compound & symmetry & system & functional & remark & result \\
\hline
Pd2Cu3Ag2 & Cm & - & r2SCAN & - & mean separation ⟨d⟩ between silver and its 12 closest neighbors 2.727 Å; mean separation ⟨d⟩ between copper and its 12 closest neighbors 2.713 Å \\
monoclinic Hg3BiI3 & Pm & - & PBEsol & - & enthalpy of formation -0.28 eV per atom \\
rhombohedral Sc4Ru2PdGa(11-20) & R-3m & 9.1 Å thick & WC & - & D(E) averaged from about 0.2 eV below to about 0.2 eV above EF 0.687 states/eV per atom \\
monoclinic Y5ScN6(010) & C2/m & 15.3 Å thick & PBEsol & doubtful & vacuum work function 2.54 eV \\
tetragonal Rb2PtBr2I4 & I4/mmm & Se incorporated on the Br sublattice, substitution level 1/8 & SevenNet-0 (machine-learned potential) & - & substitutional energy 1.21 eV \\
tetragonal Hf4NbN4(001) & I4/m & 9.1 Å thick & r2SCAN & - & ⟨dNN⟩ 2.177 Å; geometric slab thickness excluding atomic radii 6.915 Å; shortest interatomic distance d_min 2.147 Å \\
Ca2PF & Pmmn & (010) surface, 6.4 Å film & TASK & - & electron affinity 0.86 eV \\
hexagonal Ca2YGa6(10-10) & P6/mmm & 6.3 Å thick & WC & doubtful: it includes the strain energy of another functional's geometry & surface energy σ 1.03 J/m² \\
tetragonal LaPtBN & P4/nmm & Y incorporated on the La sublattice, substitution level 1/8 & PBEsol & - & D(E) averaged from about 0.4 eV below to about 0.4 eV above EF 0.292 states/eV per atom \\
Pd3NiSb8 & R-3 & - & PBEsol+DMFT & - & calculated electronic band gap 0.00 eV \\
tetragonal SrZrPd2(110) & P4/mmm & 4.8 Å thick & LDA & doubtful: it includes the strain energy of another functional's geometry & surface energy σ 1.16 J/m² \\
Fe6Co3Pt4Ni3 & Cmmm & Ir substituting for Co (next to 8 Fe and 4 Pt), 1 in 6 & r2SCAN & - & lattice parameter along the a axis 7.311 Å; unit-cell parameter b 7.416 Å; unit cell dimension c 7.476 Å; average of the 12 shortest interatomic distances from the doping site 2.683 Å; relative variation of the volume per atom 1.009 % \\
TaNbCrRu & - & (110) film, about 11 Å thick, with V for the outermost Cr & HSE06 & doubtful & vacuum work function 4.69 eV \\
monoclinic Ag2Cr2SiS6(010) & C2/m & 5.1 Å thick & r2SCAN & not the ground state & surface energy σ 0.81 J/m² \\
monoclinic In2GaN3 & Cc & Al incorporated on the Ga sublattice, substitution level 1/6 & r2SCAN & - & lattice parameter along the a axis 10.26 Å; unit-cell parameter b 5.933 Å; unit cell dimension c 6.454 Å; average of the 4 shortest interatomic distances from the doping site 1.916 Å; relative variation of the volume per atom -0.510 % \\
monoclinic ordered Sn1.5Si1.5N4 & C2 & Al incorporated on the Si sublattice (site 2 of 2), substitution level 1/6 & r2SCAN & - & lattice parameter along the a axis 9.736 Å; unit-cell parameter b 7.081 Å; unit cell dimension c 6.768 Å; average of the 4 shortest interatomic distances from the doping site 1.928 Å; relative variation of the volume per atom 1.131 % \\